First-principles data

compound & space group & case & method & remark & result \\
\hline
ScNbSe6 & - & sheet & r2SCAN meta-GGA & doubtful & density of states within about 0.2 eV of the Fermi level 0.225 states/eV per atom \\
PdSi & Pm-3m & - & DFT (PBEsol) & - & density of states within about 0.2 eV of the Fermi level 0.338 states/eV per atom; mean Fermi velocity 9.327 10⁵ m/s; shear modulus (Hill average) 30.58 GPa; Young's modulus (Hill average) 86.76 GPa; elastic constant C11 199.6 GPa; elastic constant C12 166.8 GPa \\